First-principles data

With PBE0, we obtain for Sn$_{In}$ in orthorhombic InVO$_4$ (Sn doping level: 25%) (remark: doubtful) a net magnetic moment of the simulation cell (spin only) of 0.249 μ_B and a maximum spin magnetic moment on a single atom of 0.067 μ_B.
Calculations on Sb$_{Ge}$ (site 2 of 4) in Si$_2$GeN$_4$ [No. 1] (substituted fraction x = 1/4) with AM05 yield a net magnetic moment of the simulation cell (spin only) of 0.998 μ_B and a maximum spin magnetic moment on a single atom of 0.221 μ_B.
Calculations on V$_{Si}^{0}$ (site 1 of 2) in ordered Sn$_{0.25}$Si$_{0.75}$O$_2$ [No. 65] (24-atom supercell) with PBE+D3 yield a net magnetic moment of the simulation cell (spin only) of 3.94 μ_B and a maximum spin magnetic moment on a single atom of 0.478 μ_B.
With DFT-r2SCAN, we obtain for Sb$_{Se}$ (next to 1 Cd and 3 Zn) in ordered Cd$_{0.5}$Zn$_{0.5}$S$_{0.5}$Se$_{0.5}$ [No. 156] (substituted fraction x = 1/8) (remark: doubtful: the moment doesn't fit the electron count, so bands are partly filled on this k-mesh) a net magnetic moment of the simulation cell (spin only) of 0.556 μ_B and a maximum spin magnetic moment on a single atom of 0.140 μ_B.
Calculations on V$_{Sn}^{0}$ (site 2 of 2) in SnSi$_2$ [No. 156] (24-atom supercell) with DFT-r2SCAN yield a net magnetic moment of the simulation cell (spin only) of 0.001 μ_B and a maximum spin magnetic moment on a single atom of 0.000 μ_B.
With DFT (LDA), we obtain for Ba$_{K}$ in KMgP [No. 129] (substituted fraction x = 1/8) (remark: doubtful) a net magnetic moment of the simulation cell (spin only) of 0.004 μ_B and a maximum spin magnetic moment on a single atom of 0.001 μ_B.
Calculations on v$_{Ti}^{0}$ (site 1 of 2) in HfTi$_2$VO$_8$ [No. 6] (24-atom supercell) with DFT-PBEsol (remark: doubtful: the moment doesn't fit the electron count, so bands are partly filled on this k-mesh) yield a net magnetic moment of the simulation cell (spin only) of 1.523 μ_B and a maximum spin magnetic moment on a single atom of 0.481 μ_B.
Calculations on V$_{W}^{0}$ in ordered W$_{0.5}$Mo$_{0.5}$SSe [No. 156] (24-atom supercell) with PBE+D3(BJ) (remark: doubtful: the moment doesn't fit the electron count, so bands are partly filled on this k-mesh) yield a net magnetic moment of the simulation cell (spin only) of 0.629 μ_B and a maximum spin magnetic moment on a single atom of 0.114 μ_B.
With DFT-r2SCAN, we obtain for Cu substituting for Zn (site 1 of 3) in CdZn3O4 [Pm] (1 in 12) a net magnetic moment of the simulation cell (spin only) of 1 μ_B and a maximum spin magnetic moment on a single atom of 0.663 μ_B.
Calculations on Re substituting for Mo (site 1 of 3) in Mo2S3Se [P-6m2] (1 in 12) with PBE+D3(BJ) (remark: doubtful) yield a net magnetic moment of the simulation cell (spin only) of 0.419 μ_B and a maximum spin magnetic moment on a single atom of 0.073 μ_B.
With LAK, we obtain for Sb$_{Te}$ (site 2 of 2) in ordered CdS$_{0.25}$Se$_{0.25}$Te$_{0.5}$ [No. 160] (substituted fraction x = 1/8) (remark: doubtful: the moment doesn't fit the electron count, so bands are partly filled on this k-mesh) a net magnetic moment of the simulation cell (spin only) of 0.769 μ_B and a maximum spin magnetic moment on a single atom of 0.179 μ_B.
With PBE+U, we obtain for Mn$_{Zn}$ (site 3 of 3) in ordered Mg$_{0.4}$Zn$_{0.6}$O [No. 160] (Mn doping level: 16.7%) a net magnetic moment of the simulation cell (spin only) of 4.982 μ_B and a maximum spin magnetic moment on a single atom of 4.641 μ_B.
Calculations on Zn$_{Fe}$ in LuFe$_2$ [No. 227] (substituted fraction x = 1/16) with LAK (remark: doubtful) yield a net magnetic moment of the simulation cell (spin only) of 26.89 μ_B.
With PW91, we obtain for V$_{In}^{0}$ in ordered In$_{0.5}$Al$_{0.5}$As$_{0.5}$P$_{0.5}$ [No. 25] (32-atom supercell) (remark: doubtful: the moment doesn't fit the electron count, so bands are partly filled on this k-mesh) a net magnetic moment of the simulation cell (spin only) of 0.596 μ_B and a maximum spin magnetic moment on a single atom of 0.084 μ_B.
With LAK, we obtain for Zr$_{Nb}$ in NbFeSb half-Heusler (Zr doping level: 25%) (remark: doubtful) a net magnetic moment of the simulation cell (spin only) of 1 μ_B and a maximum spin magnetic moment on a single atom of 0.981 μ_B.
With DFT-r2SCAN, we obtain for Pb$_{Ga}$ (site 1 of 2) in ordered Ga$_{0.5}$Al$_{0.5}$N [No. 156] (substituted fraction x = 1/8) (remark: doubtful: the moment doesn't fit the electron count, so bands are partly filled on this k-mesh) a net magnetic moment of the simulation cell (spin only) of 0.875 μ_B and a maximum spin magnetic moment on a single atom of 0.215 μ_B.
Calculations on Si substituting for Al (site 8 of 8) in Al8Se7S [Cm] (1 in 16) with PBE+D3(BJ) (remark: doubtful: the moment doesn't fit the electron count, so bands are partly filled on this k-mesh) yield a net magnetic moment of the simulation cell (spin only) of 0.819 μ_B and a maximum spin magnetic moment on a single atom of 0.047 μ_B.
With DFT-PBEsol, we obtain for In$_{Sn}$ in Sn$_3$PbSe$_4$ [No. 221] (substituted fraction x = 1/12) (remark: doubtful) a net magnetic moment of the simulation cell (spin only) of 0.213 μ_B and a maximum spin magnetic moment on a single atom of 0.035 μ_B.
Calculations on Ga substituting for Si in Mg2SnSiN4 [I-4] (1 in 4) with PBE+D3 yield a net magnetic moment of the simulation cell (spin only) of 1 μ_B and a maximum spin magnetic moment on a single atom of 0.179 μ_B.
Calculations on P$_{S}$ in ordered InSe$_{0.5}$S$_{0.5}$ [No. 186] (substituted fraction x = 1/8) with DFT (LDA) (remark: doubtful: the moment doesn't fit the electron count, so bands are partly filled on this k-mesh) yield a net magnetic moment of the simulation cell (spin only) of 0.556 μ_B and a maximum spin magnetic moment on a single atom of 0.064 μ_B.
Calculations on N$_{O}$ (site 1 of 6) in ordered In$_{0.5}$Ga$_{1.5}$O$_3$ [No. 8] (N doping level: 5.56%) with DFT-PBEsol yield a net magnetic moment of the simulation cell (spin only) of 1 μ_B and a maximum spin magnetic moment on a single atom of 0.557 μ_B.
With PBE+D3(BJ), we obtain for Sn$_{As}$ in K$_2$AgAs [No. 63] (Sn doping level: 12.5%) a net magnetic moment of the simulation cell (spin only) of 1 μ_B and a maximum spin magnetic moment on a single atom of 0.474 μ_B.
With PBE+D4, we obtain for Ga$_{Zn}$ in ordered Cd$_{0.75}$Zn$_{0.25}$Se$_{0.5}$Te$_{0.5}$ [No. 156] (substituted fraction x = 1/4) (remark: doubtful: the moment doesn't fit the electron count, so bands are partly filled on this k-mesh) a net magnetic moment of the simulation cell (spin only) of 0.653 μ_B and a maximum spin magnetic moment on a single atom of 0.152 μ_B.
With DFT-PBEsol, we obtain for Zr$_{Y}$ in YAlO$_3$ [No. 155] (substituted fraction x = 1/8) a net magnetic moment of the simulation cell (spin only) of 0.998 μ_B and a maximum spin magnetic moment on a single atom of 0.476 μ_B.